1. Ru2Rh3 (No. 12): r²SCAN density of states at the Fermi level 1.08 per eV per atom
2. K3NaVBr6 (No. 166): r2SCAN+U+rVV10 NN V–Br separation 2.67 Å, NN Na–Br separation 2.93 Å, NN K–Br separation 3.22 Å
3. Sr3MgPt3 (No. 63): r²SCAN ⟨q_Bader⟩(Sr) 1.31 e, ⟨q_Bader⟩(Mg) 1.35 e, ⟨q_Bader⟩(Pt) -1.76 e
4. Zr2Mn3Ga (No. 166): r²SCAN orbital-resolved DOS at EF for Zr 4d (eV⁻¹ per Zr atom) 1.00, orbital-resolved DOS at EF for Mn 3d (eV⁻¹ per Mn atom) 0.47, orbital-resolved DOS at EF for Ga 4s (eV⁻¹ per Ga atom) 0.035, orbital-resolved DOS at EF for Ga 4p (eV⁻¹ per Ga atom) 0.19
5. SrIn3Al (No. 107): r²SCAN density of states at the Fermi level 0.19 per eV per atom
6. YScMgCo (P4mm): r²SCAN reflectance at a wavelength of 450 nm 54 %, reflectance at a wavelength of 550 nm 52 %, reflectance at a wavelength of 633 nm 49 %, reflectance at a wavelength of 650 nm 49 %
7. WPd6Ga (No. 123): r²SCAN unscreened Drude ħω_p 3.20 eV, minimum unscreened plasma energy over polarizations 2.60 eV, position of the lowest plasmon resonance 21.48 eV, percentage of solar radiation absorbed by an opaque slab 37 %, visible light transmission (VLT) through a 10 nm film 10 %, hyperbolic spectral bandwidth Δ(ħω) 0.00 eV
8. Ca5Rh2Au (No. 140): r²SCAN reflectance at a wavelength of 450 nm 51 %, reflectance at a wavelength of 550 nm 52 %, reflectance at a wavelength of 633 nm 54 %, reflectance at a wavelength of 650 nm 54 %